crystal  symmetry  case  theory  remark  result
copper aluminium ditelluride  Pca21  -  r2SCAN+rVV10  -  volume per atom 27.9 A^3/atom
Sm6MoO12  R-3  -  r2SCAN+rVV10, without spin-orbit coupling, averaged at 300 K, over all directions  -  mean hole effective mass m_h* 3.37 m₀
LiTlCd2Te4  I-42m  -  DD-r2SCANH with spin-orbit coupling  -  DD-r2SCANH minimum direct gap minus fundamental gap 0.00 eV
Nb7Mo4ReO32  P1  -  DFT-r2SCAN  -  electronic part of the relative permittivity at the r²SCAN level 6.25
FeCr3N2  P4/nmm  (001) face  DFT-r2SCAN  -  surface energy γ 1.83 J m-2
Mn5O8  C2/m  (110) face  DFT-r2SCAN  -  surface energy γ 1.10 J m-2
Y2MgBe2Si2O10  P21  -  DFT-r2SCAN  -  volume per atom 10.9 A^3/atom
Sr4AgO6  C2/c  -  DFT-r2SCAN  -  shear modulus 48 GPa; elastic modulus (E) 124 GPa
AgGa11O12F12  C2  -  DFT-HSE06  -  calculated direct band gap 2.58 eV
Sn3Te  P4/mmm  -  r2SCAN+rVV10  -  shear modulus 30 GPa; elastic modulus (E) 75 GPa
Ba7CuNb16O48  Pm  -  r2SCANh  -  density 5.58 g/cm^3
MnThGeO6  P312  -  DFT-r2SCAN  -  total magnetic moment per atom 0.00 μB per atom
NaGaSe2  I-4m2  -  r2SCAN+rVV10  -  volume per atom 23.4 A^3/atom
monoclinic Sr2CdWO6  -  -  r2SCAN+rVV10  -  total magnetic moment per atom 0.00 μB per atom
orpiment (As2S3)  P21/c  As on S's site  r2SCAN+rVV10, against HSE06's band edges  -  donor ionization energy 1.97 eV; acceptor ionization energy 1.37 eV; energy separation between the deepest defect level and the nearest band edge 1.35 eV; photon energy ħω_max at the maximum of the defect emission band 1.13 eV; classical capture barrier 1.29 eV
BaSc2Ta2N5  R-3m  -  r2SCAN+rVV10  -  volume per atom 12.1 A^3/atom
NiSn3  Cmce  -  DFT-r2SCAN  -  density 8.09 g/cm^3; decomposition energy (negative if stable) 85 meV per atom; cohesion energy 3.63 eV per atom; N(E_F) 0.36 per eV per atom
SrCaSiB2O7  Cmm2  -  HSEsol  -  calculated direct band gap 7.38 eV; density 3.86 g/cm^3; decomposition energy (negative if stable) 32 meV per atom
Bi5Ti2Ta15Nb2O54  P1  (010) face  DFT-r2SCAN  perhaps lowered by a distortion  surface energy γ 0.88 J m-2
K3SbO  P1  (111) face  DFT-r2SCAN  -  surface energy γ 0.23 J m-2
Co2Ge3Te  P21/c  -  DFT-r2SCAN  -  total magnetic moment per atom 0.17 μB per atom
Ni5AlP  P4/mmm  -  DFT (LDA)  -  volume per atom 10.8 A^3/atom
SrY2Sc2Si2S  P4/nmm  -  DFT-r2SCAN  -  surface energy of the most stable facet and termination 0.44 J m-2; Φ (lowest-energy face, lowest-energy termination) 1.75 eV
CsSn2CN3H6Br6  R3  -  r2SCAN+rVV10  -  formation enthalpy -0.72 eV per atom